compound, symmetry, system, functional, remark, result
AlZn₂O₂N, Cmc2₁, -, r2SCAN, -, VB1–VB2 splitting 0.03 eV
Ni12GaAs3, P4/mmm, -, r2SCAN, -, DOS at E_F 0.60 per eV per atom
AlZnMg₂, Cm, -, r2SCAN, -, average QTAIM charge of Mg 1.46 e; average QTAIM charge of Zn -1.55 e; average QTAIM charge of Al -1.38 e
GaRu₂YC, Cmcm, -, r2SCAN, -, d(log moment)/d(log volume) 2.58; bulk modulus under hydrostatic loading 167 GPa
InCdAgSe₃, Cm, -, r2SCAN+rVV10, -, elastic tensor component C44 15.2 GPa; elastic tensor component C55 14.1 GPa; elastic tensor component C66 8.7 GPa; elastic tensor component C15 -2.5 GPa; elastic tensor component C25 -5.0 GPa; elastic tensor component C35 6.1 GPa
C7H12O2, P21, -, r2SCAN+rVV10 shifted to the HSE06 gap, -, refractive index along the b axis at 589 nm 1.54; n(589 nm) nearly ⊥ bc 1.56; refractive index at 589 nm at 4° to the c axis 1.63
NbK₇As₄, Pmn2₁, -, r2SCAN+rVV10, -, elastic tensor component C11 30.6 GPa; elastic tensor component C12 17.6 GPa; elastic tensor component C13 10.6 GPa; elastic tensor component C22 39.3 GPa; elastic tensor component C23 11.7 GPa; elastic tensor component C33 29.6 GPa
Al₂ZnAu₂La, P3̄m1, -, r2SCAN, -, N_5d(E_F) of La in states/(eV·La atom) 1.34; N_4f(E_F) of La in states/(eV·La atom) 0.078; N_5d(E_F) of Au in states/(eV·Au atom) 0.11; N_3d(E_F) of Zn in states/(eV·Zn atom) 0.011; N_3p(E_F) of Al in states/(eV·Al atom) 0.45
Ta2Nb5, I4/mmm, -, r2SCAN, -, G 30.0 GPa; E-modulus 85.2 GPa; Poisson's ratio (μ) 0.42; volumetric mass density 10.9 g/cm^3; bulk modulus under hydrostatic loading 183 GPa; universal anisotropy index A^U 1.9
In₄Ni₂MgCa, Amm2, -, r2SCAN, "metallic, and in good metals electrons carry most of the heat", Pugh ratio (K/G) 2.16; longitudinal wave speed c_L 4.19 km s⁻¹; transverse sound velocity 2.24 km s⁻¹; Debye velocity 2.50 km s⁻¹; θ_Debye 274 K; minimum phonon thermal conductivity 0.65 W/m·K
NaAgSe, P4/nmm, -, r2SCAN, -, ΔE_hull 0.0 meV/atom; cohesive energy 2.90 eV per atom; volumetric mass density 5.36 g/cm^3
LaY2Co6, P6/mmm, -, r2SCAN, -, Bader volume averaged over La sites 21.1 Å³; Bader volume averaged over Y sites 15.8 Å³; Bader volume averaged over Co sites 18.7 Å³
C15H11Br2CuN2O, P-1, -, r2SCAN with spin–orbit coupling, -, valence-band spin splitting 0.00 meV; linear spin-splitting coefficient for holes 0.00 eV Å; spin-splitting energy ΔE (CB) 0.00 meV; conduction-band spin-splitting coefficient α 0.00 eV Å
RhCoKF₆, P312, -, HSE06, -, theoretical minimum direct band gap 4.25 eV
TaV2Au2, I4/mmm, -, r2SCAN, -, net magnetic moment μ 0.00 μB per atom
ZnRhNi₆, P4/mmm, -, r2SCAN, -, product of resistivity and electron mean free path along the least favourable axis 11.1 ×10⁻¹⁶ Ω m²; current spin polarization 55 %
W₂AlCoO₈, P1̄, -, r2SCAN+U shifted to the HSE06 gap, -, refractive index in the long-wavelength limit 2.40; optical permittivity ε_opt 5.75; real refractive index (589 nm) 2.47; Δn(λ → ∞) 0.118; birefringence Δn at 589 nm 0.147; direct absorption onset at α = 1 μm⁻¹ 1.21 eV
CrB-type RhTh, -, -, r2SCAN, -, product of resistivity and electron mean free path along the least favourable axis 16.7 ×10⁻¹⁶ Ω m²
RbTlS₂O₈, R32, -, r2SCAN, -, ΔE_hull 13 meV/atom; cohesive energy 4.12 eV per atom; volumetric mass density 4.46 g/cm^3; formation enthalpy with spin-orbit coupling -1.489 eV per atom
BeNaRbI₄, P2₁/m, -, r2SCAN+rVV10, -, heat of formation -1.19 eV per atom
GaTaTiC, P6̄m2, -, r2SCAN, "metallic, and in good metals electrons carry most of the heat", Pugh ratio (K/G) 1.48; longitudinal wave speed c_L 6.11 km s⁻¹; transverse sound velocity 3.64 km s⁻¹; Debye velocity 4.03 km s⁻¹; θ_Debye 500 K; minimum phonon thermal conductivity 1.3 W/m·K
Rh₉LaSr₂, R3̄m, -, r2SCAN, -, heat of formation -0.31 eV per atom
GaCa₂F₇, Pnma, -, r2SCAN with spin–orbit coupling, -, valence-band spin splitting 0.00 meV; linear spin-splitting coefficient for holes 0.00 eV Å; spin-splitting energy ΔE (CB) 0.00 meV; conduction-band spin-splitting coefficient α 0.00 eV Å
YLaLi₂Se₄, P2/m, -, r2SCAN with spin–orbit coupling, -, valence-band split-off energy 0.40 eV; valence-band spin splitting 0.00 meV; linear spin-splitting coefficient for holes 0.00 eV Å; spin-splitting energy ΔE (CB) 0.00 meV; conduction-band spin-splitting coefficient α 0.00 eV Å
SnZnTb, P6₃/mmc, Sn-119 Mossbauer data, r2SCAN, -, isomer shift (IS) at the Sn site relative to CaSnO₃ or SnO₂ 1.70 mm/s; quadrupole splitting (QS) at the Sn site 0.36 mm/s; principal EFG component V_zz at the Sn site -4.38 ×10²¹ V/m²; asymmetry parameter of the electric field gradient at Sn 0.00
Al₂CuPt₉, P4/mmm, -, r2SCAN, -, absorption cross section per unit volume of a small sphere in water from 400 to 700 nm 13 μm²/μm³; absorption cross section per unit volume of a small sphere in water from 700 to 1350 nm 4.6 μm²/μm³
TiAl₃Mg₂S₈, R3̄m, -, HSE06, -, theoretical minimum direct band gap 2.21 eV
Ra2YbTaO6, Fm-3m, -, r2SCAN shifted to the HSE06 gap, -, refractive index in the long-wavelength limit 1.90; optical permittivity ε_opt 3.61; real refractive index (589 nm) 1.92; Abbe number (ν_d) 62; direct absorption onset at α = 1 μm⁻¹ 4.76 eV; theoretical optical absorption onset relative to E_g 0.11 eV
MgHgTe2, P3m1, -, r2SCAN with spin–orbit coupling, -, valence-band spin splitting 0.00 meV; linear spin-splitting coefficient for holes 0.07 eV Å; spin-splitting energy ΔE (CB) 47 meV; conduction-band spin-splitting coefficient α 0.43 eV Å
BiCaSr, P4/nmm, -, r2SCAN+rVV10, -, unscreened plasma energy of the conduction electrons 1.35 eV; minimum Drude plasma frequency over polarization directions 1.14 eV; lowest plasmon frequency 11.32 eV; interband threshold energy E_ib 0.65 eV; solar absorptivity of the opaque material 66 %; luminous transmittance of a 10 nm thick film 48 %
TlRb₄Cl₅, I4/m, -, r2SCAN+rVV10, -, principal EFG component V_zz at the Rb site 0.47 ×10²¹ V/m²; asymmetry parameter of the electric field gradient at Rb 0.23; absolute value of eQV_zz/h at the rubidium nucleus 1.50 MHz; maximum rubidium nuclear quadrupole resonance (NQR) frequency 0.758 MHz; principal EFG component V_zz at the Tl site 1.21 ×10²¹ V/m²; asymmetry parameter of the electric field gradient at Tl 0.00
Ac₂CaH₈, Immm, -, r2SCAN, -, average QTAIM charge of Ca 1.53 e; average QTAIM charge of Ac 1.99 e; average QTAIM charge of H -0.69 e